First-principles data

Formula & Symmetry & System & Functional & Calculated lowest direct band-gap energy E$_{dir}$ [eV] \\
\hline
Na2Li2SnO4 & C2/m & -1.5% uniaxial strain along [100] & CAM-B3LYP & 6.922 \\